{"compound": "TiMo2", "space_group": "P-3m1", "system": "(12-31) surface", "method": "r2SCAN+rVV10", "surface energy [J/m^2]": 3.12}